Calculated properties

KZn₄Bi₃ (#123) | r²SCAN | density 6.849 g/cm³ | mean distance to the nearest neighbour 2.915 Å | lattice constant a 4.501 Å | lattice constant c 11.10 Å | mean distance from the Zn site to its 9 nearest neighbours 3.072 Å
LuSc$_{5}$Se$_{4}$P$_{4}$ (P-1) | r²SCAN | volume 22.7 Å³/atom
RuCuPtAl (F-43m) | LDA (remark: doubtful) | density of states within about 0.2 eV of the Fermi level 1.328 states/eV per atom | largest spin moment on one atom 0.000 μB
CdSe (R-3m) | rev-vdW-DF2 | bulk modulus 26 GPa [measured: CdSe (P63mc): bulk modulus 54 GPa (polycrystal, 298 K)]
KH$_{2}$PO$_{3}$S (Cm), (001) plane strained biaxially by +1% | vdW-DF | calculated band gap 4.44 eV
Sm$_{2}$CrMoO$_{8}$ (I-4m2), +3% strain applied along the [001] axis | HSE (remark: doubtful: the run may have ended in a false, metastable or unconverged electronic or spin state) | calculated band gap 0.00 eV
SnSTe (P-6m2) | rev-vdW-DF2 | volume 26.1 Å³/atom
ScNiZnAl (F-43m) | GGA-PBEsol | elastic constant C44 74.51 GPa | Poisson's ratio (Hill average) 0.312 | longitudinal speed of sound in a polycrystal 5.775 km/s | transverse speed of sound in a polycrystal 3.017 km/s | elastic Debye temperature 412.8 K
TaNbMn$_{2}$Ni$_{4}$ (P4/mmm), uniaxial [001] strain of +1%, laterally clamped | GGA-PBEsol | density of states within about 0.2 eV of the Fermi level 0.694 states/eV per atom | spin polarisation near the Fermi level -30.89 % | largest spin moment on one atom 2.120 μB | energy relative to the unstrained cell 1.092 meV/atom | uniaxial stress, positive in tension 3.449 GPa
Mg$_{2}$Ir$_{3}$Ga (R-3m), in the Mg$_{2}$Co$_{3}$Ga lattice | SevenNet-l3i5 (machine-learned potential) | bulk modulus 298 GPa
Ba$_{2}$SrY$_{3}$Ag$_{3}$Ga$_{3}$ (Imm2) | BLYP (remark: doubtful: it includes the strain energy of another functional's geometry) | formation energy -0.34 eV/atom
RuS$_{4}$ (C2/c) | rev-vdW-DF2 | calculated band gap 0.00 eV